{"formula": "gaseous AsH(iPr)", "case": "name: hydrido(isopropyl)arsenic", "xc": "B2GP-PLYP-D3(BJ)//ωB97X-D3(BJ)", "remark": "not checked against measurements", "vertical ionization energy [eV]": 8.32, "adiabatic ionization energy (the cation is rearranged) [eV]": 7.79, "vertical electron affinity [eV]": 0.89, "adiabatic electron affinity [eV]": 0.98, "anion vertical detachment energy [eV]": 0.97}
{"formula": "gaseous Ti(CF3)(OMe)3", "case": "name: trimethoxo(trifluoromethyl)titanium", "xc": "B2GP-PLYP-D3(BJ)//ωB97X-D3(BJ)", "remark": "not checked against measurements", "vertical ionization energy [eV]": 9.90, "adiabatic ionization energy [eV]": 8.69, "vertical electron affinity [eV]": -0.27, "adiabatic electron affinity [eV]": 0.85, "anion vertical detachment energy [eV]": 1.72}
{"formula": "gaseous GeH(NMe2)", "case": "name: (dimethylamido)hydridogermanium", "xc": "ωB97M-V//ωB97X-D3(BJ)", "remark": "not checked against measurements", "vertical ionization energy [eV]": 8.70, "adiabatic ionization energy [eV]": 8.33, "adiabatic electron affinity [eV]": 0.22, "anion vertical detachment energy [eV]": 0.47}
{"formula": "gaseous WOCl4(NCMe)", "case": "name: (acetonitrile)tetrachlorooxotungsten", "xc": "ωB97M-V//ωB97X-D3(BJ)", "remark": "not checked against measurements", "vertical ionization energy [eV]": 10.48, "adiabatic ionization energy [eV]": 9.54, "vertical electron affinity [eV]": 2.96, "adiabatic electron affinity (the anion is in loosely held pieces) [eV]": 3.59, "anion vertical detachment energy (the anion is in loosely held pieces) [eV]": 4.46}
{"formula": "gaseous AlEtCl2", "case": "name: dichloro(ethyl)aluminium", "xc": "CCSD(T)//ωB97X-D3(BJ)", "vertical ionization energy [eV]": 10.63, "adiabatic ionization energy [eV]": 9.59}
{"formula": "gaseous InO2", "case": "name: indium dioxide", "xc": "PBE0-D3(BJ)//ωB97X-D3(BJ)", "remark": "not checked against measurements", "vertical ionization energy [eV]": 9.66, "vertical electron affinity [eV]": 3.25, "adiabatic electron affinity [eV]": 3.39, "anion vertical detachment energy [eV]": 3.40}
{"formula": "gaseous SbF2Cl", "case": "name: chlorodifluoroantimony", "xc": "ωB97M-V//ωB97X-D3(BJ)", "remark": "not checked against measurements", "vertical ionization energy [eV]": 11.54, "adiabatic ionization energy [eV]": 11.27, "vertical electron affinity [eV]": 0.20, "adiabatic electron affinity [eV]": 1.44, "anion vertical detachment energy [eV]": 3.32}
{"formula": "gaseous TiHF3", "case": "name: trifluorohydridotitanium", "xc": "B2GP-PLYP-D3(BJ)//ωB97X-D3(BJ)", "remark": "not checked against measurements", "vertical ionization energy [eV]": 12.28, "adiabatic ionization energy (the cation is rearranged) [eV]": 9.45, "vertical electron affinity [eV]": 0.79, "adiabatic electron affinity [eV]": 1.57, "anion vertical detachment energy [eV]": 2.23}